Cu3AgO2 (R-3m), (0001) slab, 6.2 Å thick by MACE-MPA-0 (machine-learned potential) -> surface energy 0.29 J/m2
AlCo (R-3m), (10-11) slab, 4.7 Å thick by PBE -> surface energy 1.26 J/m2
Zn2Hg2Se2TeS (R3m), (11-20) slab, 6.4 Å thick by LDA (remark: doubtful: it includes the strain energy of another functional's geometry) -> surface energy 0.30 J/m2
fcc Ti, (110) slab, 5.7 Å thick by r2SCAN (remark: doubtful: it includes the strain energy of another functional's geometry) -> surface energy 2.03 J/m2; vs experiment: Ti (phase not stated): mean surface energy 1.69 J/m² (solid-vapor, at the melting point)
In (Im-3m), (111) surface, 14.3 Å film by PBE+D3(BJ) (remark: doubtful: it includes the strain energy of another functional's geometry) -> surface energy 0.54 J/m2; vs experiment: In (I4/mmm): mean surface energy 0.674 J/m² (high temperature, near melting point)
MnSe (Fm-3m), (001) surface, 5.2 Å film by PBEsol (remark: not the ground state) -> surface energy 0.33 J/m2
hcp Mg (P63/mmc), (0001) slab, 7.7 Å thick by PBE (remark: doubtful: it includes the strain energy of another functional's geometry) -> surface energy 0.54 J/m2; vs experiment: Mg (P63/mmc): mean surface energy 0.79 J/m²
galena (PbS) (Fm-3m), (001) slab, 11.8 Å thick by PBEsol -> surface energy 0.22 J/m2
MoW2Ge2Si4 (C2/m), (010) slab, 9.1 Å thick by r2SCAN -> surface energy 2.17 J/m2
Bi-I, (11-20) slab, 11.3 Å thick by PBEsol -> surface energy 0.44 J/m2; vs experiment: Bi (phase not stated): mean surface energy 0.55 J/m² (523 K)
PtMn (P4/mmm), (101) surface, 8.9 Å film by PBEsol (remark: not the ground state) -> surface energy 1.70 J/m2
YTaO4 (P21), (100) surface, 15.3 Å film by PBEsol -> surface energy 1.23 J/m2